Computed values

When *CH₃CC → *CH₂CC + *H over Ru(0001) is calculated with harmonic transition-state theory on RPBE//rev-vdW-DF2, the log10 of the forward rate constant in s⁻¹ at 200 °C is 4.5, the log10 of the forward rate constant in s⁻¹ at 300 °C is 6.0, the log10 of the forward rate constant in s⁻¹ at 400 °C is 7.0 and the log10 of the site-normalized backward rate constant in s⁻¹ at unit coverages, 300 °C is 8.1. When HCOOH* + Cl* → HCOO* + HCl* on Mo(321) is calculated with harmonic transition-state theory on RPBE//rev-vdW-DF2, the 200 °C forward rate constant per site at unit coverages, log10(k/s⁻¹) is -3.1, the 300 °C forward rate constant per site at unit coverages, log10(k/s⁻¹) is -0.3, the 400 °C forward rate constant per site at unit coverages, log10(k/s⁻¹) is 1.7 and the log10 of the site-normalized backward rate constant in s⁻¹ at unit coverages, 300 °C is 9.3. When the elementary step Si₃H₈(ads) + F(ads) → SiH₃SiH₂SiH₂(ads) + HF(ads) on tetragonal MoSi₂(112) with Si termination is calculated with harmonic transition-state theory on optB88-vdW//rev-vdW-DF2 (remark: the same calculation in rev-vdW-DF2 missed its lab check on barriers), the 200 °C forward rate constant per site at unit coverages, log10(k/s⁻¹) is -8.9, the 300 °C forward rate constant per site at unit coverages, log10(k/s⁻¹) is -5.3, the 400 °C forward rate constant per site at unit coverages, log10(k/s⁻¹) is -2.7 and the log10 of the site-normalized backward rate constant in s⁻¹ at unit coverages, 300 °C is 2.4. We ran harmonic transition-state theory on rev-vdW-DF2 on the dissociation of BOC(CF₃)(CHC(CF₃)(O))* into hfac* and B* on Rh(111) (hfac: hexafluoroacetylacetonate) (remark: this method missed its lab check on barriers) and found that its log10 of the forward rate constant in s⁻¹ at 200 °C is -3.2, its log10 of the forward rate constant in s⁻¹ at 300 °C is -0.4, its log10 of the forward rate constant in s⁻¹ at 400 °C is 1.6 and its log10 of the site-normalized backward rate constant in s⁻¹ at unit coverages, 300 °C is 7.4.